DFT results

Calculations on a W-for-Ga substitution in GaN (charge +2, spin 1/2, about Cs symmetry, nucleus: Ga with 4 N at 1.92 to 2.00 Å, 3.27 Å from the atom with the most spin, mean of 2 alike) with r²SCAN on HSE06 geometries (remark: the isotropic part lacks core polarization; in a test radical the isotropic part was over 25% off the all-electron value) yield an isotropic ⁶⁹Ga hyperfine coupling a of 133 MHz and an axial ⁶⁹Ga hyperfine coupling b (A∥ = a + 2b) of 7.22 MHz.

With HSE06, we obtain for a F-for-O substitution paired with a Ti-for-Hf substitution in ZrHfO$_4$ [Pc, no. 7] (polar orthorhombic phase, Hf and Zr in alternate (001) planes, charge -1, spin 1, on the O site with 2 Hf and 1 Zr at a mean 2.11 Å, about C1 symmetry, nucleus: O with 1 Hf at 2.10 Å, 2 Zr at 2.13 to 2.18 Å and 1 Ti at 2.20 Å, 2.2 Å from the atom with the most spin) a principal ¹⁷O hyperfine value (smallest in size) of -0.96 MHz, a principal ¹⁷O hyperfine value (middle in size) of 1.81 MHz, a principal ¹⁷O hyperfine value (largest in size) of 3.02 MHz and a core-polarization part of the isotropic ¹⁷O hyperfine coupling of 0.46 MHz.